DD-RSH-CAM predicts that interstitial Si in tetragonal PbTiO3 (P4mm) (remark: a lower state may be missing; this method missed its lab check) has a transition level (+3/+4) above Ev of 2.53 eV and a transition level (+3/+4) below Ec of 1.35 eV.
hybrid DFT (HSE06) gives the point defect Sn_Mg in MgO (Fm-3m, cubic) (remark: the host's gap may be too narrow) a transition level (0/+2) above Ev of 4.47 eV and a transition level (0/+2) below Ec of 2.07 eV.
hybrid DFT (HSE06) predicts that the point defect Ru_i in c-Si (lowest formation energy configuration for each q) (remark: the spin is unsure) has a donor level (0/+1) above Ev of 0.12 eV, a pressure derivative of the (+1/0) level position above the valence-band maximum of 1 meV/GPa and a d[EC − ε(+1/0)]/dP of -19 meV/GPa. In the lab, Si (Fd-3m) shows a defect level above the valence band of 0.26 eV (for Ru, donor, probably interstitial, activation energy).
DFT (r2SCAN) gives a vacancy of O next to a vacancy of Y in cubic Y2O3 (Ia-3) (in its lowest form at each charge) (remark: a doubtful electronic state; not checked against measurements) a triple acceptor level (-3/-2) above Ev of 4.67 eV, a pressure derivative of the (-2/-3) level position above the valence-band maximum of 24 meV/GPa and a d[EC − ε(-2/-3)]/dP of 3 meV/GPa.
G0W0 from r2SCAN + r2SCAN relaxation energies predicts that the point defect N_i in zinc-blende AlP (F-43m, cubic) (remark: a lower state may be missing; a charge may not be stable; a doubtful quasiparticle; not converged with the cell's size; not checked against measurements) has a double donor level (+1/+2) above Ev of 0.26 eV.
G0W0 from r2SCAN + r2SCAN+rVV10 relaxation energies gives the point defect Mn_W in 2H-WSe2 (remark: a lower state may be missing; less sure for a partly filled d or f shell; not converged with the cell's size; not checked against measurements) a donor level (0/+1) above Ev of 0.51 eV.
DFT (r2SCAN) predicts that the (Li_Ga + V_O) complex in beta-Ga2O3 (lowest formation energy configuration for each q) (remark: one charge would lose its carrier to a band; not checked against measurements) has a double donor level (+1/+2) above Ev of -0.08 eV, a pressure derivative of the (+2/+1) level position above the valence-band maximum of -10 meV/GPa and a d[EC − ε(+2/+1)]/dP of 55 meV/GPa.
DFT (r2SCAN) predicts that an extra Ir atom in amorphous HfSiO4 (mean over cells' lowest sites) (remark: not checked against measurements; a learned potential made the glass) has a triple donor level (+2/+3) above Ev of 1.28 eV, a double donor level (+1/+2) above Ev of 1.62 eV, a donor level (0/+1) above Ev of 2.55 eV and an acceptor level (-1/0) above Ev of 2.67 eV.
HSEsol gives the (Mg_Al + O_N) complex in wurtzite AlN (lowest formation energy configuration for each q) (remark: not checked against measurements) a donor level (0/+1) above Ev of 0.07 eV, a pressure derivative of the (+1/0) level position above the valence-band maximum of -4 meV/GPa and a d[EC − ε(+1/0)]/dP of 47 meV/GPa.
G0W0 from r2SCAN + r2SCAN relaxation energies gives the point defect Sc_C in 3C-SiC (F-43m, cubic) (remark: less sure for a partly filled d or f shell; not converged with the cell's size; not checked against measurements) a double donor level (+1/+2) above Ev of 1.23 eV.
DD-RSH-CAM predicts that the point defect Co_Ge in GeSi3 (P-4m2, tetragonal) (alloy with ordered site occupancies) (remark: less sure for a partly filled d or f shell; this method missed its lab check) has an acceptor level (-1/0) above Ev of 0.38 eV and an acceptor level (-1/0) below Ec of 0.52 eV.
hybrid DFT (HSE06) gives interstitial O in CaF2 (Fm-3m) (remark: a lower state may be missing; the guest may have taken a host atom's site; the host's gap may be too narrow; this method missed its lab check) an acceptor level (-1/0) above Ev of 3.85 eV, an acceptor level (-1/0) below Ec of 5.59 eV, a double acceptor level (-2/-1) above Ev of 4.98 eV and a double acceptor level (-2/-1) below Ec of 4.47 eV.